{"compound": "Tl2Mn3Te6", "space_group": "C2/m", "method": "r2SCAN+rVV10", "occupied Te 5s band centre relative to EF [eV]": -11.26, "5p orbital population per Te atom (occupied states)": 4.5, "occupied Te 5p band centre relative to EF [eV]": -2.76}
{"compound": "CaScPt2Ga4", "space_group": "Amm2", "method": "r²SCAN", "electric field gradient Vzz at Ca [×10²¹ V/m²]": -2.64, "asymmetry parameter of the electric field gradient at Ca": 0.99, "size of the Ca NMR quadrupolar coupling CQ [MHz]": 2.61, "highest nuclear quadrupole resonance frequency of calcium [MHz]": 0.500, "electric field gradient Vzz at Sc [×10²¹ V/m²]": 3.09, "asymmetry parameter of the electric field gradient at Sc": 0.94}
{"compound": "Sc4W2Ga3C3", "space_group": "C2/c", "method": "r²SCAN", "ΔEf [eV per atom]": -0.63}
{"compound": "CaV2As2", "space_group": "I4/mmm", "method": "r²SCAN", "real part of the relative permittivity at 633 nm": 5.5, "absorptive part ε2 of the complex permittivity for 633 nm light": 13}